Q: What does HSEsol+SOC give for Au3GaAlSb5 (R3m) (on the lattice of In3GaAlSb5)?
A: The computed band-gap energy is 0.00 eV.

Q: What does HSE06+D3 give for 3R-tungsten disulfide (No. 160) (+2.25% shear, axes [11-20] and [0001])?
A: The computed band-gap energy is 1.72 eV.
Experimentally, unstrained WS2 (3R, R3m) has an optical gap of 2.07 eV.